Formula & Space group & Method & Remark & Result \\
\hline
RhCu & P-6m2 & DFT (PBEsol) & - & bulk elastic modulus 220 GPa \\
BaGe2O7Sn & Imma & SevenNet-l3i5+D3(BJ) (machine-learned potential) & without LO-TO splitting & highest-frequency Γ mode without LO–TO splitting 892 cm⁻¹ \\